DFT results

According to r2SCAN, Cu5O(001) [I4/mmm] (slab: large) has a H adsorption energy (r2SCAN) of -0.57 eV, an O adsorption energy (r2SCAN) of 2.07 eV and an E_ads(H) − E_ads(O) (r2SCAN) of -2.64 eV.

At the r2SCAN level, IrPd4In5(010) [Cmmm] (slab: large) shows a H adsorption energy (r2SCAN) of 0.03 eV, a *CO adsorption energy ΔE from r2SCAN of -0.63 eV and an atomic hydrogen adsorption energy minus CO adsorption energy from the r²SCAN meta-GGA of 0.66 eV.

According to r2SCAN, Hf3Si3As2Te(001) [C2/m] (slab: large) has a H adsorption energy (r2SCAN) of -0.32 eV, a *OH adsorption energy ΔE from r2SCAN of 0.19 eV and an atomic hydrogen adsorption energy minus OH adsorption energy from the r²SCAN meta-GGA of -0.51 eV.

At the r2SCAN level, Ni3ZnGa3Ge(0001) [R-3m] (slab: large) shows a H adsorption energy (r2SCAN) of -0.09 eV, a *CO adsorption energy ΔE from r2SCAN of -0.96 eV and an atomic hydrogen adsorption energy minus CO adsorption energy from the r²SCAN meta-GGA of 0.87 eV.

According to r2SCAN, CrSi2-type TaGe2(11-21) (slab: large) has a H adsorption energy (r2SCAN) of -0.36 eV.

According to r2SCAN, LuWC2(100) [Fd-3m] (slab: large) has a H adsorption energy (r2SCAN) of -0.62 eV.

According to r2SCAN, KPd4As2(0001) [R-3m] (slab: large) has a H adsorption energy (r2SCAN) of 0.03 eV.

According to r2SCAN, Cu2RuI5(20-1) [Cm] (slab: large) has a H adsorption energy (r2SCAN) of 0.23 eV, a *CO adsorption energy ΔE from r2SCAN of -0.68 eV and an atomic hydrogen adsorption energy minus CO adsorption energy from the r²SCAN meta-GGA of 0.91 eV.

According to r2SCAN, Ni7Pt2B8(001) [C2/m] (slab: large) has a H adsorption energy (r2SCAN) of -0.33 eV, a S adsorption energy (r2SCAN) of -1.04 eV and an E_ads(H) − E_ads(S) (r2SCAN) of 0.71 eV.

According to r2SCAN, Ni7Pt4Te(001) [Immm] has a H adsorption energy (r2SCAN) of 0.36 eV, a *CO adsorption energy ΔE from r2SCAN of -0.19 eV and an atomic hydrogen adsorption energy minus CO adsorption energy from the r²SCAN meta-GGA of 0.55 eV.

According to r2SCAN, HfZr3Pd2(131) [Fmm2] has a H adsorption energy (r2SCAN) of -1.22 eV.

At the r2SCAN level, Ni2B [Fddd] (slab: large) shows a H adsorption energy (r2SCAN) of -0.66 eV, a S adsorption energy (r2SCAN) of -2.15 eV and an E_ads(H) − E_ads(S) (r2SCAN) of 1.49 eV.